Calculated properties

Formula  System  Method  Remark  Thermodynamically stable charge state for E_F at the Al0.25Ga0.75N valence band maximum [e]  q(E_F = E_CBM), Al0.25Ga0.75N [e]
Al_Si near the SiO2/Al0.25Ga0.75N polar-face interfaces  5.9 Å on the a-SiO2 side of interface 1, Al0.25Ga0.75N(0001) metal face, site bonded to 4 O atoms  HSE06  one site in one model; shallow levels aren't counted  1  -1